Computed values

## pristine Rh(111), surface Rh atom (bonded to H and 9 Rh, and to S of the adsorbate; 0.1 Å above the adsorbate-free surface's top heavy atom; one of 2 alike) beside reacted H2S (split into S (on Rh) and 2 × H (on Rh)), areal coverage of 1.01 per square nanometer
r2SCAN+rVV10 results
remark: other products may be lower
interatomic distance between bonded Rh and H atoms: 1.82 angstrom
shortest Rh-Rh bond distance: 2.70 angstrom
longest Rh–Rh bond: 2.76 angstrom
Rh–S bond length to the adsorbate: 2.24 angstrom